Q: What does DFT-r2SCAN give for Cu in dilute solid solution in B1 ScS (remark: it replaces S; with a chemical potential of -4.1 eV for the replaced atom)?
A: The heat of solution with respect to the pure elemental solute is -0.37 eV.

Task: estimate the r2SCAN+rVV10 with HSE06 band edges result for V_Dy in monoclinic DyTb2Cs3S6 (space group C2/m) (in the growth that favours it most) (remark: further charges may be stable).
Answer: energy of defect formation with the Fermi level at the gap centre 3.14 eV

Task: estimate the DFT-r2SCAN result for the (130) surface of Pt3Ge2 (space group Cmcm) (ending in Pt over Ge).
Answer: workfunction 5.00 eV

Task: estimate the DD-RSH-CAM result for Pb_Bi in monoclinic BiSb3O9 (space group P21/m).
Answer: transition level ε(1+/0) measured from the VBM 1.25 eV, donor ionization energy (1+/0) 3.51 eV, acceptor ionization energy (0/1−) 1.49 eV and transition level ε(0/1−) measured down from the CBM 3.26 eV

Q: What does DFT-HSE06 give for Li on Ga's site next to Sn on Ga's site in β-Ga2O3 (space group C2/m)?
A: The magnetic moment (q = +1) is 2 μ_B, the magnetic moment (q = 0) is 1 μ_B and the magnetic moment (q = -1) is 0 μ_B.

Task: estimate the DFT-r2SCAN result for the (10-10) surface of Mn6Ge2B (space group P-62m) (ending in Mn over Ge).
Answer: outward relaxation of surface Mn atoms relative to the slab center -0.04 Å

Task: estimate the DFT-r2SCAN result for the (C_O–C_O) defect complex in α-Al2O3 (remark: C_O–C_O(+8) may not be converged; the host may rearrange around C_O–C_O(+8); C_O(+4) may not be converged; a level of C_O–C_O may be missing).
Answer: complex binding energy (positive = bound) for C_O[4+] + C_O[4+] -> (C_O-C_O)[8+] -2.58 eV

Q: What does r2SCAN with HSE06 band edges give for Zr on Hf's site in HfZr3O8 (space group I-42m)?
A: The zero-phonon line for electron capture in charge state +2 is 4.20 eV, the dFC (electron capture, initial charge state +2) is 3.39 eV, the mean energy of the phonons coupled to electron capture by a center of charge +2 is 67 meV, the lower-bound estimate of the Huang–Rhys parameter S for electron trapping in charge state +2 is 50.4 and the classical CC-diagram barrier to nonradiative electron trapping by a defect of charge +2 is 0.05 eV.

Task: estimate the DFT-r2SCAN result for a randomly substituted solid solution of ZrIr0.25Pd0.75Ge (space group Pnma).
Answer: V/N 17.0 Å³ per atom

Q: What does r2SCAN with HSE06 band edges give for N_O in Ruddlesden–Popper Ti2Sr3O7 (space group I4/mmm) (site 8g at 0 0.5 0.1)?
A: The unpaired electron number in the q = +3 state is 2, the unpaired electron number in the q = +2 state is 1, the unpaired electron number in the q = +1 state is 0.00 and the unpaired electron number in the q = -1 state is 0.00.

Task: estimate the DFT-HSE06 result for the (010) facet of monoclinic Ga4BaSe7 (space group Pc) (top layer half a layer of Se, then BaGaSe, from the bulk band edges).
Answer: conduction band minimum below the vacuum level 3.21 eV

Task: estimate the DFT-r2SCAN result for the (20-1) facet of monoclinic SnCdCu2SeS3 (space group Cm) (top layer Cu2SeS, then CdSnS2, from the bulk band edges).
Answer: valence band maximum below the vacuum level 5.65 eV